HSE06 run on BeSe [P63mc] finished: calculated E_gap = 3.89 eV [experiment: BeSe (F-43m): band gap 4.2 eV]
HSE06 run on Pb3Y2Si3O12 [P63/m] finished: calculated E_gap = 3.99 eV
HSE06 run on Ge7P16Se7 [Pm] finished: calculated E_gap = 0.51 eV
r2SCAN run on Pd6Ga2O9 [P2/m] finished: calculated E_gap = 0.00 eV
DD-r2SCANH run on Be2PN3 [Cmc21] finished: calculated E_gap = 7.30 eV
r2SCAN+rVV10 run on In3AlGeSiAs4 [Cm] finished: calculated E_gap = 0.75 eV
r2SCAN run on In2Pb2Bi2Te [R-3m] finished: calculated E_gap = 0.00 eV
HSE06 run on chalcopyrite MgSnAs2 finished: calculated E_gap = 1.30 eV